| compound | space group | system | theory | remark | result |
|---|---|---|---|---|---|
| Ba2CaC3N6 | C2/m | - | HSE06 | - | theoretical VBM–CBM gap 4.3 eV |
| MgHg3S3Te | Pmn21 | - | LDA | doubtful: it includes the strain energy of another functional's geometry | E_form -0.5 eV atom⁻¹ |
| ZnIn2SnAs4 (zinc indium tin arsenide) | I-42m, no. 121 | - | HSE06 | - | cell volume per atom 27 Å^3/atom |
| Zr-Ti-Zn-Ag compound Zr6Ti4ZnAg | I4/mmm, no. 139 | - | PET-MAD-S 1.6 (machine-learned potential) | - | cell volume per atom 20 Å^3/atom |
| GaAl2N3 (gallium aluminum nitride) | P3m1, no. 156 | -1% (0001) biaxial strain | r2SCAN | without LO-TO splitting | highest optical phonon frequency at Γ 808 1/cm |
| ScAg2In4 | P4/mmm | - | HSE06 | - | E_form -0.2 eV atom⁻¹ |
| NbBSe | R-3m, no. 166 | - | rVV10 | - | E_form -0.8 eV atom⁻¹ |
| Al7P2Sb5 | R3m, no. 160 | - | HSE06 | - | theoretical min. direct gap 0.918 eV |
| RhNiZn2 | Fm-3m | - | WC | - | E_form -0.3 eV atom⁻¹ |
| Li2SnN2 (lithium tin nitride) | P-3m1, no. 164 | - | PBEsol | - | softest optical mode frequency at q = 0 (negative if unstable) 254.0 1/cm; direction-averaged optical dielectric constant 6.352; directionally averaged long-wavelength refractive index 2.520; birefringence n_∥ − n_⊥ relative to the optic axis -0.320 |
| La-Y-Au-Hg compound La5YAu4Hg2 | I4mm, no. 107 | - | r2SCAN | - | cell volume per atom 27 Å^3/atom |
| HfPd2P2 (hafnium palladium phosphide) | P-3m1, no. 164 | - | PBEsol | - | incompressibility 166 GPa |